r2SCAN+rVV10 gives C2/c Nb2O5(100) on P63/mmc InGaO3(0001) an interfacial work of separation of 1.42 J m-2, a minimum distance across the interface d_min of 1.87 Å and a dipole potential step across the interface of 0.652 eV.

r2SCAN+rVV10 predicts that cubic ZnS(110) covered by cubic RbCaF₃(110) has an interfacial work of separation of 0.808 J m-2, a minimum distance across the interface d_min of 1.97 Å and a dipole potential step across the interface of -1.33 eV.